Q: What does HISS+SOC give for the Ba2PN3(0 0 1) surface (space group P-1, #2) (18.8 Å slab)?
A: The VBM depth below vacuum is 4.06 eV.

Q: What does DFT-HSE06 give for the (001) surface of Ge4Si (space group I41/amd) (14.0 Å film, hydrogen-capped)?
A: The VBM depth below vacuum is 4.93 eV.

Task: estimate the SCAN+rVV10 result for the KCaBrI2(0 1 0) surface (space group P2_1/m, #11) (9.2 Å slab).
Answer: VBM depth below vacuum 6.37 eV

Q: What does DFT-HSE06 give for the Fr3IrF6(1 1 0) surface (space group Fm-3m, #225) (13.6 Å slab) (remark: doubtful: the cells may differ in a second way, such as a distortion that only some of them made, so their differences needn't come from the stated change)?
A: The VBM depth below vacuum is 4.44 eV.